Computed values

MACE-MPA-0 (machine-learned potential) predicts that Ba3SrTe4 in Pm-3m (+2% uniaxial strain along [110], other dimensions held) has an energy relative to the unstrained cell of 2.843 meV/atom and a uniaxial stress, positive in tension of 1.045 GPa.
PBE+D3(BJ)-ATM gives SnZrO3 in No. 160 (under biaxial strain of +1% in the (0001) plane, other dimensions fixed) an energy relative to the unstrained cell of 3.006 meV/atom and a mean in-plane stress, positive in tension of 3.202 GPa.
PET-OMAD-S (machine-learned potential) predicts that Ni4AgCuSn2 in No. 123 (sheared by +1.5% between the [100] and [001] axes) has an energy relative to the unstrained cell of 0.883 meV/atom and a shear stress of 1.396 GPa.
PET-MAD-S 1.6 (machine-learned potential) gives wurtzite magnesium telluride (+2% isotropic strain within the (11-20) plane) an energy relative to the unstrained cell of 4.670 meV/atom and a mean in-plane stress, positive in tension of 1.091 GPa.
SevenNet-0 (machine-learned potential) predicts that MnCoAs4 in No. 10 (+2% isotropic strain within the (001) plane) has an energy relative to the unstrained cell of 5.659 meV/atom and a mean in-plane stress, positive in tension of 2.815 GPa.
DFT (LDA) gives ordered HgS0.5Se0.5 in No. 156 (-2% isotropic strain within the (0001) plane) an energy relative to the unstrained cell of 6.409 meV/atom and a mean in-plane stress, positive in tension of -1.805 GPa.
PBE+D3(BJ) gives B4N3P in No. 166 (sheared by +4.5% between the [1-100] and [11-20] axes) an energy relative to the unstrained cell of 12.75 meV/atom and a shear stress of 8.237 GPa.
DFT (PBEsol) predicts that ZnTe in F-43m (+1.6% biaxial strain in the (001) plane) has an energy relative to the unstrained cell of 2.701 meV/atom and a mean in-plane stress, positive in tension of 1.007 GPa.
DFT (r2SCAN) gives ordered SnSe0.5Te0.5 in No. 123 (+1.5% isotropic strain within the (100) plane) an energy relative to the unstrained cell of 3.724 meV/atom and a mean in-plane stress, positive in tension of 1.251 GPa.
DFT (r2SCAN) gives ScAuGe in No. 186 (under biaxial strain of +3% in the (11-20) plane, other dimensions fixed) an energy relative to the unstrained cell of 22.22 meV/atom and a mean in-plane stress, positive in tension of 6.088 GPa.
DFT (PBEsol) predicts that β-SbO2 in C2/c (-3% uniaxial strain along [100]) has an energy relative to the unstrained cell of 8.537 meV/atom and a uniaxial stress, positive in tension of -7.201 GPa.
SCAN predicts that LaScB2O6 in No. 148 (uniaxial strain ∥ [11-20]: -0.75%) has an energy relative to the unstrained cell of 0.357 meV/atom and a uniaxial stress, positive in tension of -1.170 GPa.
DFT (LDA) predicts that YZn3PAs2 in P-6m2 (+1.5% biaxial strain in the (11-20) plane) has an energy relative to the unstrained cell of 3.517 meV/atom and a mean in-plane stress, positive in tension of 1.596 GPa.
PET-MAD-S 1.6+D3(BJ) (machine-learned potential) gives Al3AsSb2 in No. 156 (-3% isotropic strain within the (11-20) plane) an energy relative to the unstrained cell of 18.41 meV/atom and a mean in-plane stress, positive in tension of -3.722 GPa.
DFT (LDA) gives ordered Ge0.5Si0.5N in No. 160 (+2% isotropic strain within the (0001) plane) an energy relative to the unstrained cell of 13.75 meV/atom and a mean in-plane stress, positive in tension of 8.174 GPa.
PET-OMat-S (machine-learned potential) gives SrMnTiSe4 in No. 74 (+3% isotropic strain within the (001) plane) an energy relative to the unstrained cell of 9.559 meV/atom and a mean in-plane stress, positive in tension of 1.883 GPa.
DFT (PBE) predicts that ordered Sn0.75Si0.25 in No. 156 (-3% isotropic strain within the (0001) plane) has an energy relative to the unstrained cell of 19.05 meV/atom and a mean in-plane stress, positive in tension of -2.828 GPa.
PET-MAD-S 1.6 (machine-learned potential) gives β-gallium nitride (+2% isotropic strain within the (001) plane) an energy relative to the unstrained cell of 7.280 meV/atom and a mean in-plane stress, positive in tension of 4.958 GPa.
BLYP+D3 gives Zn5C2Te in No. 189 (-3% isotropic strain within the (0001) plane) an energy relative to the unstrained cell of 18.10 meV/atom and a mean in-plane stress, positive in tension of -6.017 GPa.
DFT (PBEsol) predicts that CaCu2O4 in No. 88 (-1.5% isotropic strain within the (001) plane) has an energy relative to the unstrained cell of 3.460 meV/atom and a mean in-plane stress, positive in tension of -3.091 GPa.
rigid-ion Morse (force field) gives GeSi2O6 in No. 21 (+1% isotropic strain within the (010) plane) an energy relative to the unstrained cell of 1.676 meV/atom and a mean in-plane stress, positive in tension of 1.808 GPa.
PBE+D3(BJ) predicts that V2Mo2O11 in No. 166 (uniaxial strain ∥ [0001]: -1%) has an energy relative to the unstrained cell of 0.186 meV/atom and a uniaxial stress, positive in tension of -0.411 GPa.
Stillinger-Weber (force field) gives ordered Cd0.75Zn0.25S in No. 215 (+0.5% isotropic strain within the (001) plane) an energy relative to the unstrained cell of 0.452 meV/atom and a mean in-plane stress, positive in tension of 0.596 GPa.
PET-OMAD-S (machine-learned potential) gives hexagonal close-packed magnesium (+2% isotropic strain within the (0001) plane) an energy relative to the unstrained cell of 4.026 meV/atom and a mean in-plane stress, positive in tension of 1.377 GPa.